Simulation summary

With harmonic transition-state theory on optB88-vdW//rev-vdW-DF2, we obtain for the reaction Ir(acac)(CO)2* + O* → Ir(CO)2* + CH3C(O)2CHC(CH3)O* on Ir(111) precovered with 7.4 O per nm² (1.61 nm² cell, acac: acetylacetonate) (remark: the same calculation in rev-vdW-DF2 missed its lab check on clean surfaces' barriers; the barrier may be far too high, as the path may not begin at the reactant's lowest pose; the barrier may be too low, as DFT didn't follow the whole path; DFT didn't follow the whole path; may be too fast, as any rise to the separated fragments isn't counted) a log10 of the forward rate constant in site⁻¹ s⁻¹ at 200 °C and unit coverages of -16.3, a log10 of the forward rate constant in site⁻¹ s⁻¹ at 300 °C and unit coverages of -11.3 and a log10 of the forward rate constant in site⁻¹ s⁻¹ at 400 °C and unit coverages of -7.8. Calculations on the reaction Ni(dmap)2* → Ni(dmap)* + dmap* on Ni/Si-terminated NiSi(111) precovered with 13.0 Si per nm² (1.54 nm² cell, dmap: 1-dimethylamino-2-propoxide) with harmonic transition-state theory on RPBE//rev-vdW-DF2 (remark: the search may have missed a lower arrangement of the layer) yield a log10(k$_f$/s⁻¹) at 200 °C of 9.2, a log10(k$_f$/s⁻¹) at 300 °C of 9.8, a log10(k$_f$/s⁻¹) at 400 °C of 10.2 and a reactive sticking coefficient at 300 °C (log10) of -7.0. Calculations on the reaction CH3CH(CH3)OH* → CH3C(CH3)OH* + H* on Ru(0001) precovered with 1.9 (MeCp) per nm² (1.59 nm² cell) with harmonic transition-state theory on optB88-vdW//rev-vdW-DF2 (remark: the same calculation in rev-vdW-DF2 missed its lab check on clean surfaces' barriers; may be too fast, as any rise to the separated fragments isn't counted) yield a log10(k$_f$/s⁻¹) at 200 °C of 3.0, a log10(k$_f$/s⁻¹) at 300 °C of 4.7 and a log10(k$_f$/s⁻¹) at 400 °C of 5.8. Calculations on the dissociation of adsorbed Rh(cod) into adsorbed Rh and adsorbed cod on rhodium(100) (cod: 1,5-cyclooctadiene) with harmonic transition-state theory on optB88-vdW//rev-vdW-DF2 (remark: the same calculation in rev-vdW-DF2 missed its lab check on barriers; the path may rise further; only an estimate, as no saddle converged) yield a log10(k$_f$/s⁻¹) at 200 °C of -2.2, a log10(k$_f$/s⁻¹) at 300 °C of 0.4, a log10(k$_f$/s⁻¹) at 400 °C of 2.2 and a log10 of the reverse rate constant in s⁻¹ at 300 °C, per site at unit coverages of 3.7. With harmonic transition-state theory on r2SCAN+rVV10//rev-vdW-DF2, we obtain for the dissociation step *Hf(NH)F3 → *HfF3 + *NH on the (100) facet of HfN terminated by both Hf and N (remark: the same calculation in rev-vdW-DF2 missed its lab check on barriers) a log10(k$_f$/s⁻¹) at 200 °C of -12.2, a log10(k$_f$/s⁻¹) at 300 °C of -7.6, a log10(k$_f$/s⁻¹) at 400 °C of -4.4 and a log10 of the reverse rate constant in s⁻¹ at 300 °C, per site at unit coverages of 7.8. With harmonic transition-state theory on optB88-vdW//rev-vdW-DF2, we obtain for cyclo[C(CH$_3$)(SiI$_3$)CHCHCHCH]* → (MeCp)* + SiI$_3$* on the Si-terminated HfSi(210) surface (axes b < c < a) (remark: the same calculation in rev-vdW-DF2 missed its lab check on barriers; an adsorbate has partly split; it probably has a faster way to split; further bonds break past the saddle) a log10(k$_f$/s⁻¹) at 200 °C of 9.1, a log10(k$_f$/s⁻¹) at 300 °C of 9.9, a log10(k$_f$/s⁻¹) at 400 °C of 10.5 and a log10 of the reverse rate constant in s⁻¹ at 300 °C, per site at unit coverages of -7.5. Calculations on the reaction SiH3Cl* → SiH3* + Cl* on Ni-terminated δ-Ni2Si(100) (axes b < a < c) precovered with 5.7 Cl per nm² (A = 1.05 nm²) with harmonic transition-state theory on RPBE//rev-vdW-DF2 (remark: the layer rearranges into a higher form than its reference, and a lower one may exist; the barrier may be too high, as the path starts above the reactants' lowest state) yield a log10(k$_f$/s⁻¹) at 200 °C of 6.5, a log10(k$_f$/s⁻¹) at 300 °C of 7.5 and a log10(k$_f$/s⁻¹) at 400 °C of 8.3. Calculations on conversion of Mo(acac)* and O* into Mo* and CH$_3$C(O)$_2$CHC(CH$_3$)O* on an Mo(111) slab (acac: acetylacetonate) with harmonic transition-state theory on RPBE//rev-vdW-DF2 (remark: the saddle is only one stage's, and another may be higher; DFT didn't follow the whole path) yield a log10 of the forward rate constant in site⁻¹ s⁻¹ at 200 °C and unit coverages of -3.8, a log10 of the forward rate constant in site⁻¹ s⁻¹ at 300 °C and unit coverages of -1.0, a log10 of the forward rate constant in site⁻¹ s⁻¹ at 400 °C and unit coverages of 1.0 and a log10 of the reverse rate constant in s⁻¹ at 300 °C, per site at unit coverages of 4.3. Calculations on the reaction Mo((CH3)3CN)2(N(CH3)2)2* → Mo((CH3)3CN)2(CH3NCH2)(N(CH3)2)* + H* on Mo/Si-terminated tetragonal MoSi2(110) with harmonic transition-state theory on rev-vdW-DF2 (remark: this method missed its lab check on barriers) yield a log10(k$_f$/s⁻¹) at 200 °C of 9.9, a log10(k$_f$/s⁻¹) at 300 °C of 10.5, a log10(k$_f$/s⁻¹) at 400 °C of 10.9, a log10 of the reverse rate constant in s⁻¹ at 300 °C, per site at unit coverages of 9.0 and a reactive sticking coefficient at 300 °C (log10) of 0.0. With harmonic transition-state theory on rev-vdW-DF2, we obtain for the reaction Al(C2H5)2(acac)* → Al(C2H5)2* + acac* on Al-terminated NiAl(100) (acac: acetylacetonate) (remark: this method missed its lab check on barriers; only an estimate, as no saddle converged) a log10(k$_f$/s⁻¹) at 200 °C of 3.2, a log10(k$_f$/s⁻¹) at 300 °C of 5.1, a log10(k$_f$/s⁻¹) at 400 °C of 6.5, a log10 of the reverse rate constant in s⁻¹ at 300 °C, per site at unit coverages of 5.6 and a reactive sticking coefficient at 300 °C (log10) of 0.0. With harmonic transition-state theory on optB88-vdW//rev-vdW-DF2, we obtain for Si$_3$H$_8$* dissociation into SiH$_3$SiHSiH$_3$* and H* on Si-terminated TaSi$_2$(10$\bar{1}$2) with 15.7 preadsorbed F atoms per nm² (A = 1.53 nm²) (remark: the same calculation in rev-vdW-DF2 missed its lab check on clean surfaces' barriers; the surface itself rearranges; the layer rearranges into a lower form than its reference; an adsorbed state may be short-lived; it may split as it lands; the layer has a lower arrangement that the search missed; counts from the reactant's rearranged layer; the top may be too high, as its layer is in a higher form than the reactant's; the search may have missed a lower arrangement of the layer; may include a further rebuilding of the surface) a log10(k$_f$/s⁻¹) at 200 °C of -2.2, a log10(k$_f$/s⁻¹) at 300 °C of 0.3 and a log10(k$_f$/s⁻¹) at 400 °C of 2.0. With harmonic transition-state theory on optB88-vdW//rev-vdW-DF2, we obtain for the CHC* → C2* + H* step on the (101) face of Al/Cu-terminated θ-CuAl$_2$ (remark: the same calculation in rev-vdW-DF2 missed its lab check on barriers; the surface itself rearranges) a log10(k$_f$/s⁻¹) at 200 °C of 0.1, a log10(k$_f$/s⁻¹) at 300 °C of 2.4, a log10(k$_f$/s⁻¹) at 400 °C of 4.1 and a log10 of the reverse rate constant in s⁻¹ at 300 °C, per site at unit coverages of 5.3. With harmonic transition-state theory on optB88-vdW//rev-vdW-DF2, we obtain for Pt(111): AlH(acac)* -> AlH* + acac* (acac: acetylacetonate) (remark: the same calculation in rev-vdW-DF2 missed its lab check on barriers; a pose with a barely broken bond is lower; DFT didn't follow the whole path) a log10(k$_f$/s⁻¹) at 200 °C of -0.8, a log10(k$_f$/s⁻¹) at 300 °C of 1.9 and a log10(k$_f$/s⁻¹) at 400 °C of 3.7. With harmonic transition-state theory on rev-vdW-DF2, we obtain for *SiH(CH$_3$)$_3$ → *Si(CH$_3$)$_3$ + *H over Ni(111) (remark: this method missed its lab check on barriers; the path may rise further; it probably has a faster way to split; only an estimate, as no saddle converged) a log10(k$_f$/s⁻¹) at 200 °C of 9.2, a log10(k$_f$/s⁻¹) at 300 °C of 9.6, a log10(k$_f$/s⁻¹) at 400 °C of 9.9, a log10 of the reverse rate constant in s⁻¹ at 300 °C, per site at unit coverages of 1.1 and a reactive sticking coefficient at 300 °C (log10) of -2.1. With harmonic transition-state theory on RPBE//rev-vdW-DF2, we obtain for the reaction Ta(CH3)2(NH)Cl2* → Ta(CH3)2Cl2* + NH* on N-terminated ε-TaN(10-11) (remark: the barrier may be far too high, as the path may not begin at the reactant's lowest pose; only an estimate, as no saddle converged) a log10(k$_f$/s⁻¹) at 200 °C of 8.5, a log10(k$_f$/s⁻¹) at 300 °C of 9.5, a log10(k$_f$/s⁻¹) at 400 °C of 10.2 and a log10 of the reverse rate constant in s⁻¹ at 300 °C, per site at unit coverages of 6.0. Calculations on the reaction H2* + I* → HI* + H* on Si-terminated ZrSi2(021) (axes c < a < b) with harmonic transition-state theory on rev-vdW-DF2 (remark: this method missed its lab check on barriers) yield a log10 of the forward rate constant in site⁻¹ s⁻¹ at 200 °C and unit coverages of -1.4, a log10 of the forward rate constant in site⁻¹ s⁻¹ at 300 °C and unit coverages of 1.0, a log10 of the forward rate constant in site⁻¹ s⁻¹ at 400 °C and unit coverages of 2.7 and a log10 of the reverse rate constant in s⁻¹ at 300 °C, per site at unit coverages of 9.0.